interstitial metal atom, Mo, in a-SiN:H with hydrogen concentration of 20 at.%, charge +3, Fermi level at mid-gap, mean over cells' lowest sites by PBEsol on r2SCAN geometries (remark: not checked against measurements; the glass is a bond-switching model; the guest binds to a flaw of the glass in some cells) => solution energy (against bulk Mo) 5.94 eV, solution energy (against a free Mo atom) -1.18 eV
monoclinic HfO2 (space group P21/c), F on O's site next to a vacancy of O, on the O site with 4 Hf neighbours at a mean 2.20 Å and the O site with 3 Hf neighbours at a mean 2.08 Å, net spin 0 μB at charge -1 and 1 μB at charge -2 by DD-r2SCAN + one-dimensional multiphonon theory with HSE06 coupling (remark: a lower electronic state was found; from an extrapolated curve; such values missed their lab check badly, and real capture can be far faster) => direct multiphonon capture cross-section at 300 K (electron capture at charge -1) 4.8e-16 cm²
an O vacancy with added N near the interface of amorphous HfO2 on amorphous InGaZn4O7, 0.9 Å into the amorphous InGaZn4O7 from interface 2 by TASK (remark: one site in one model; shallow levels aren't counted; includes a wider rearrangement of the stack) => stable charge with the Fermi level at the VBM of amorphous InGaZn4O7 4 e, stable charge with the Fermi level at the CBM of amorphous InGaZn4O7 -1 e
the reaction SiHCH3* → SiCH3* + H* on Si-terminated TaSi2(10-12) by harmonic transition-state theory on optB88-vdW//rev-vdW-DF2 (remark: the same calculation in rev-vdW-DF2 missed its lab check on barriers) => log10 of the backward rate constant in s⁻¹ (300 °C, per site at unit coverages) 10.9
amorphous sp² network of BN, reaction B-N + NH3 → B-NH2 + H-N of one molecule with one B-N bond, at one 1.5 Å bond picked as typical, with the attacked B bonded to 3 N, and the leaving N to 3 B at angles of 114° and 115° to the bond by r2SCAN+rVV10 (remark: the glass is a bond-switching model; the highest of 2 saddles) => calculated gap of the cell at Γ (at the transition state) 2.55 eV
N adsorbed on Al/Ni-terminated NiAl(110), 1.4 N atoms/nm², most stable site by rev-vdW-DF2 => height of N above the clean surface's top atoms 0.23 Å, distance from N to the nearest Ni 1.86 Å, distance from N to the nearest Al 1.97 Å, Bader charge of N -1.85 e
W (space group Im-3m), free-standing 0.67 nm thick (110) film, 3 atomic layers by r²SCAN (remark: this method missed its lab check on elements' work functions) => work function 4.91 eV
the gas-phase reaction MoOF4 → MoOF3 + F by a collision-limit estimate on PBE0-D3(BJ) (remark: not checked against measurements) => log10 of an upper bound on the high-pressure rate constant in s⁻¹ (200 °C) -27.3, log10 of an upper bound on the high-pressure rate constant in s⁻¹ (300 °C) -19.3, log10 of an upper bound on the high-pressure rate constant in s⁻¹ (400 °C) -13.7